Computed values

DFT-HSE06 run on ScMoN3 (Pmc21) finished: volume per atom = 11.8 Å3/atom